Computed values

1. TaIr (space group Pmma), (001) surface plane, 14.4 Å film: HSE06 DOS within ~0.4 eV of E_F 0.618 states/eV per atom